First-principles data

Crystal  Space group  Functional  Remark  Maximum zone-center phonon frequency (no LO-TO splitting) [cm⁻¹]
TiSi2  Fm-3m  AM05  without LO-TO splitting  315
Al4Ga2PNAs4  C222  SevenNet-0 (machine-learned potential)  without LO-TO splitting  400
Li2SnPbI6  P4/m  PET-OMAD-S (machine-learned potential)  without LO-TO splitting  113
MgPbSe2  P3m1  PET-OMat-S (machine-learned potential)  without LO-TO splitting  248